Task: estimate the hybrid DFT (HSE06) result for N on O's site next to Sc on Hf's site in HfO2 in Pca21 (charge +3, spin 1/2, on the O site with 3 Hf at a mean 2.10 Å, about C1 symmetry, nucleus: O with 1 N at 1.35 Å, 1 Sc at 2.27 Å and 2 Hf at 2.30 to 2.43 Å, 1.35 Å from the atom with the most spin) (remark: the electron may be partly the host's own).
Answer: net p-electron spin within the atom's projector augmented-wave sphere 0.108 electrons